Calculated properties

reaction NbCp(CO)4(g) + 4 SiH3Cl(g) → NbSi2(s) + 2 SiH2Cl2(g) + 5/3 CH3CCH(g) + 4 CO(g) + 19/6 H2(g) by optB88-vdW//rev-vdW-DF2 (remark: this method missed its lab check, putting depositions too far uphill) => ZPE-uncorrected reaction energy (electronic energies only) 4.25 eV, Δ_rG at 200 °C, p_i = 1 bar for every gas 0.15 eV, Δ_rG at 300 °C, p_i = 1 bar for every gas -0.64 eV, Δ_rG at 400 °C, p_i = 1 bar for every gas -1.43 eV
IrO2 in P42/mnm, S trapped at a vacancy of Ir, S next to 3 O by DFT (r2SCAN) => S vibrational energy ħω (lowest of three modes, frozen host lattice) 50 meV, S vibrational energy ħω (middle of three modes, frozen host lattice) 53 meV, ħω_max of the three S modes (fixed host) 56 meV
Si, (B_{Si}–Se_{Si}) defect complex, charge 0, spin 1/2, about Cs symmetry, nucleus: Si with 4 Si at 2.36 to 2.37 Å, 5.87 Å from the atom with the most spin, mean of 2 alike by hybrid DFT (HSE06) (remark: probably depends on the cell's size; the isotropic part lacks core polarization) => weakest principal silicon-29 hyperfine coupling -15.2 MHz, ²⁹Si hyperfine parameter A_2 (principal values ordered by magnitude) -15.2 MHz, ²⁹Si HF tensor principal value A_ii (largest in magnitude) -16.4 MHz
Sb on Ru's site in amorphous Ru72B28, mean over sites by PBEsol on r2SCAN geometries (remark: not checked against measurements; a learned potential made the glass) => formation energy of the substitutional atom, bulk Sb and Ru references 0.69 eV
luzonite AlGa3As4, Ar_{i} defect, ordered alloy, elemental reference states for all atomic chemical potentials by rev-vdW-DF2 with HSE06 band edges (remark: a lower state may be missing; not checked against measurements) => formation energy (E_F = E_g/2) 4.35 eV, thermodynamically stable charge state at E_F = E_VBM + E_g/2 0.00 e
initially bare Al(100), then modified (added F: 0.8 per nm²), recoil ejection of Al from the surface, kick along the outward normal to the Al atom, which has 8 Al-Al and 1 Al-F bonds to the surface and lies 1.16 Å below the highest atom, 1.27 nm² cell at 0 K by DFT (r2SCAN) (remark: this method missed its lab check on differences between elements' cohesive energies) => unrelaxed binding energy of Al (cost of removal as a neutral atom, all atoms fixed) 4.48 eV
C-type Y2O3, Ni_{Y} defect, charge 0, spin 1/2, on the Y site with 6 O at a mean 2.28 Å, about Ci symmetry, nucleus: Ni with 4 O at 2.00 Å, part of the defect and with the most spin by PBEsol on HSE06 geometries => spin density integrated over the atom's Voronoi cell 0.784 electrons
trisilylamine adsorbed on chlorinated rutile TiO2(110), with 2.6 terminal Cl and 2.6 bridging Cl per nm², intact molecule, surface coverage 0.87 nm^-2 by rev-vdW-DF2//r2SCAN+rVV10 (remark: not checked against measurements; depends on the slab's thickness; at best metastable, as a reacted form is lower in r2SCAN+rVV10) => adsorption energy (negative if bound) -0.79 eV